1. Fm-3m Mg₂Sn(111)/P3₂21 SiO₂(01-11), fit 4: r2SCAN+rVV10 work of interfacial separation 0.973 J m-2, shortest interfacial contact distance 1.88 Å, interfacial dipole shift -0.635 eV
2. P4₂/nmc HfO₂(100)/P6₃/mmc CaIn₂P₂(0001) heterointerface, fit 2: r2SCAN+rVV10 with HSE06 band edges valence-band edge of the film above that of the substrate -4.37 eV, conduction-band edge of the film above that of the substrate 0.791 eV
3. P4₂/mnm TiO₂(110)/Cmcm BaZnOS(110): r2SCAN+rVV10 work of interfacial separation 1.68 J m-2, shortest interfacial contact distance 1.93 Å, interfacial dipole shift 1.37 eV
4. Cmcm ZrSi₂(010)/Fm-3m La(100): r2SCAN+rVV10 work of interfacial separation 3.45 J m-2, shortest interfacial contact distance 3.07 Å, work function of the film minus that of the substrate 2.64 eV
5. Zn0.4375Mg0.5625S0.3125Se0.6875/Ge on Ge(110): HSE06 with spin–orbit coupling (remark: this method failed a lab check: barrier for electrons) conduction-band edge of the second layer above that of the first layer -0.273 eV
6. I4/mcm RbN₃(112)/F-43m GaAs(100) heterointerface: r2SCAN+rVV10 with HSE06 band edges valence-band edge of the film above that of the substrate -2.87 eV, conduction-band edge of the film above that of the substrate 1.39 eV
7. R-3m KHoS₂(10-14)/P2₁/c As₂Se₃(010) heterointerface: r2SCAN+rVV10 with HSE06 band edges (remark: 4f levels left out) valence-band edge of the film above that of the substrate -0.173 eV, conduction-band edge of the film above that of the substrate 1.04 eV
8. Ba₃Ga₄O₉(100) (P-1, #2): r²SCAN ionization potential (IP) 4.76 eV
9. Pmc2₁ AlInN₂(010) [wurtzite (10-10)]/P6₃/mmc BaNiO₃(10-10) heterointerface: r2SCAN+rVV10 with HSE06 band edges valence-band edge of the film above that of the substrate 1.44 eV, conduction-band edge of the film above that of the substrate 0.761 eV
10. Cmc2₁ BaMgF₄(010)/Pm-3m BaZrO₃(110) heterointerface: r2SCAN+rVV10 with HSE06 band edges valence-band edge of the film above that of the substrate -2.71 eV, conduction-band edge of the film above that of the substrate 2.08 eV
11. NaNi₄Cd₈ (I4/mmm, #139): r²SCAN bulk modulus B 83 GPa
12. R32 Ni₃Se₂(10-11)/I4/mcm W₂B(211): r2SCAN+rVV10 work of interfacial separation 2.84 J m-2, shortest interfacial contact distance 1.91 Å, work function of the film minus that of the substrate -0.245 eV